Sr2PI [R-3m] / r2SCAN+rVV10 / mean atomic volume: 34.1 Å^3/atom
NiOsTaTe2 [P21] / r2SCAN+rVV10 / mean atomic volume: 20.6 Å^3/atom
KPF6 [R-3] / r2SCAN+rVV10 / E_f: -3.07 eV per atom; vs measured: KPF6 (phase not stated): formation enthalpy -2350.6 kJ/mol, or -3.0453 eV/atom
Hf7Ti5Sb4As2 [Immm] / r²SCAN / calculated energy band gap: 0.00 eV
MnGeO3 [Im-3] / r²SCAN / ρ: 5.95 g/cm^3 / formation energy with respect to competing phases: 142 meV atom⁻¹ / atomisation energy per atom: 4.88 eV per atom; vs measured: MnGeO3 (orthopyroxene, Pbca): density 4.777 g/cm³ (calculated from lattice constants, X-ray diffraction)
Co-W-Al compound Co2WAl [Fm-3m] / r²SCAN / maximum on-site magnetic moment: 1.37 μ_B / spontaneous magnetization: 0.68 T / magnitude of the spin polarization at the Fermi level: 88 % / energy of the lowest non-ferromagnetic order relative to the ferromagnetic state: 100.8 meV per magnetic atom
protactinium platinum germanide PaPtGe [Pnma] / r²SCAN / ρ: 13.95 g/cm^3 / formation energy with respect to competing phases: 26 meV atom⁻¹ / atomisation energy per atom: 6.24 eV per atom
copper manganese oxide CuMnO2 [P42/mmc] / r2SCAN+U / magnetization M: 1.00 μB/atom
zinc aluminum tin nitride ZnAl2SnN4 [I-42m] / r²SCAN / magnetization M: 0.00 μB/atom
SrPbF4 [P4/mmm] / r²SCAN / ρ: 6.13 g/cm^3 / formation energy with respect to competing phases: 0 meV atom⁻¹ / atomisation energy per atom: 4.75 eV per atom
Sr2MnNiSi2 [P4/nmm] / r²SCAN / ρ: 4.28 g/cm^3 / atomisation energy per atom: 3.93 eV per atom / total DOS at the Fermi energy: 0.45 per eV per atom
BiSb2I2 [C2/m] / r2SCAN+rVV10 / ρ: 6.10 g/cm^3 / formation energy with respect to competing phases: 43 meV atom⁻¹ / atomisation energy per atom: 2.44 eV per atom
lanthanum rhodium nitride LaRhN [P4/mmm] / r²SCAN / calculated energy band gap: 0.00 eV
iron oxide FeO [P21/c], start: HSE06 / spin-polarised G0W0 from HSE06 / separation between the conduction band edge and the lowest unoccupied d level in G₀W₀ starting from HSE06: 1.36 eV
magnesium manganese selenide MgMn4Se5 [P63/mmc] / r2SCAN+rVV10 / ρ: 5.38 g/cm^3 / formation energy with respect to competing phases: 12 meV atom⁻¹ / atomisation energy per atom: 3.94 eV per atom
RaSr2TeO6 [R3] / r²SCAN / calculated energy band gap: 3.93 eV